DFT results

tetragonal TiPt8 intermetallic (space group #139)
functional: GGA-PBEsol
formation enthalpy: -0.47 eV per atom

trigonal potassium cadmium bismuth chloride KCdBiCl6 (space group #149), neutral interstitial Cl (Cl_{i}), 27-atom cell
functional: mBEEF
total spin moment per cell: 1 μB
largest local spin magnetic moment μ_spin: 0.439 μB

monoclinic ordered Ba1.5Sr1.5SnTe4 (space group #6)
functional: r²SCAN
me*: 0.59 mₑ

ordered MoS0.5Se0.5Te, neutral Mo monovacancy (V_{Mo}) (next to 1 S, 2 Se and 3 Te) in a sheet, 36-atom cell
functional: r²SCAN+D3(BJ)
remark: doubtful
ionisation energy: 5.02 eV

orthorhombic sodium gold oxide NaAuO2 (space group #63), Mg replacing Au (Mg_{Au}), 1 in 8
functional: HSE
calculated largest gap near EF: 2.413 eV
calculated energy separation between the highest filled and lowest empty states: 0.166 eV
total spin moment per cell: 1 μB
largest local spin magnetic moment μ_spin: 0.244 μB

monoclinic gallium aluminum telluride GaAlTe3 (space group #9)
functional: r²SCAN
me*: 0.24 mₑ

cubic ZrRhZnIn intermetallic (space group #216)
functional: r²SCAN
volume per atom: 17.2 Å³/atom

Bi2S3 (space group R-3c)
functional: WC
calculated lowest direct bandgap: 1.453 eV
expt.: Bi2S3 (Pnma): smallest direct gap = 1.7 eV (electrodeposited film)

Ba2MgAu4Si3 (space group P-4m2), neutral Mg-on-Si antisite (4-fold site), 40-atom cell
functional: HLE17
electronic density of states near the Fermi level (within about 0.4 eV): 0.443 states/eV per atom

orthorhombic WAl3 intermetallic (space group #25), neutral Al monovacancy (V_{Al}) (site 3 of 3), 32-atom cell
functional: HISS
electronic density of states near the Fermi level (within about 0.4 eV): 0.246 states/eV per atom

monoclinic Li4Ca3Si2N6 (space group #12), neutral N monovacancy (V_{N}) (4-fold site), 30-atom cell, from the pure elements
functional: HSE
remark: doubtful: it includes the strain energy of another functional's geometry
energy of formation: 4.62 eV

hexagonal β-CuCNS, Zr replacing Cu (Zr_{Cu}), 1 in 8
functional: r²SCAN
remark: doubtful
largest local spin magnetic moment μ_spin: 0.816 μB

orthorhombic Hf2ZrNi intermetallic (space group #62), (001) surface plane, 8.6 Å film
functional: GGA-PBEsol
surface formation energy: 2.06 J/m²

orthorhombic barium tungsten oxide Ba2WO5 (space group #62), Au replacing W (Au_{W}), 1 in 4
functional: BEEF-vdW
remark: doubtful: it includes the strain energy of another functional's geometry
substitution energy E_sub: 11.13 eV

La5Ru2Ga (space group Fmmm), Zn substituting for Ga, 1 in 4
functional: GGA-PBEsol
electronic density of states near the Fermi level (within about 0.4 eV): 0.919 states/eV per atom

tetragonal YNi2Al2 intermetallic (space group #139)
functional: PET-OMat-S (machine-learned potential)
wavenumber of the lowest-lying optical phonon at the Brillouin zone centre (negative if imaginary): 131.3 cm-1

cubic NiCuAl2 intermetallic (space group #225)
functional: r²SCAN
unit-cell edge length a: 5.809 Å
volumetric mass density: 5.970 g/cm^3
mean NN distance: 2.516 Å
minimum distance between any two atoms: 2.516 Å

tetragonal BaSc2Pt2 intermetallic (space group #139), neutral antisite Sc on the Ba sublattice (Sc_{Ba}), 25-atom cell
functional: GGA-PBEsol
electronic density of states near the Fermi level (within about 0.4 eV): 0.902 states/eV per atom

orthorhombic ordered SnS1.5Te0.5 (space group #26), 2D sheet, 2 layers
functional: LDA
remark: doubtful
workfunction: 5.92 eV

tetragonal PtPd5Ag4 intermetallic (space group #123), neutral Pt monovacancy (V_{Pt}), 40-atom cell, from the pure elements
functional: r²SCAN
energy of formation: 0.92 eV

rhombohedral hafnium vanadium carbide Hf4VC5 (space group #166), neutral Hf monovacancy (v_{Hf}) (site 2 of 2), 30-atom cell
functional: HSE
electronic density of states near the Fermi level (within about 0.4 eV): 0.185 states/eV per atom

GeTe, film, in (100) orientation,, about 12 Å thick
functional: LDA
electron affinity χ: 3.99 eV

monoclinic zinc indium telluride ZnIn5Te8 (space group #5), neutral Te monovacancy (V_{Te}) (site 4 of 4), 28-atom cell
functional: r²SCAN
average outward relaxation of the first-neighbor shell around the defect: -0.611 Å
largest displacement magnitude among host-lattice atoms: 0.839 Å

monoclinic magnesium zinc nitride Mg2ZnN2 (space group #12), (100) surface plane, 4.6 Å film
functional: r²SCAN+D3(BJ)-ATM
electron affinity χ: 4.04 eV

Y3RhSi3 (space group P-1)
functional: HSE03
electronic density of states near the Fermi level (within about 0.4 eV): 0.491 states/eV per atom

tetragonal Zn2SiO4 (space group #121), (101) surface plane, 4.0 Å film
functional: MACE-MPA-0 (machine-learned potential)
surface formation energy: 0.65 J/m²

Ta2Sn3Se10 (space group P-1), neutral Se-on-Sn antisite (site 2 of 2), 30-atom cell, from the pure elements
functional: HSE06+D3(BJ)
remark: doubtful: it includes the strain energy of another functional's geometry
energy of formation: 2.19 eV

Sb6S4Se2Te3 (space group Cm), sheet, 1 layer
functional: rVV10
formation enthalpy: -0.19 eV per atom

trigonal Ni6BSi2 (space group #157), Ga replacing Si (Ga_{Si}), 1 in 6
functional: HSEsol
electronic density of states near the Fermi level (within about 0.4 eV): 0.300 states/eV per atom

Mg6NiO8 (space group Fm-3m), neutral Mg vacancy, 30-atom cell, from the pure elements
functional: GGA-PBEsol
energy of formation: 8.45 eV

tetragonal Zr5Ga3 intermetallic (space group #140), (101) surface plane, 11.9 Å film
functional: LDA
remark: doubtful: it includes the strain energy of another functional's geometry
surface formation energy: 1.88 J/m²

tetragonal Ru4Ir4Ni intermetallic (space group #139), (100) surface plane, 8.0 Å film
functional: GGA-PBEsol
electronic density of states near the Fermi level (within about 0.2 eV): 1.322 states/eV per atom